Simulation summary

Within r2SCAN+rVV10, for one domain at 0 K, ordered MgTe0.5Se0.5 (#160) is found to have a magnitude of d_33 along [001] of 5.2 pC/N.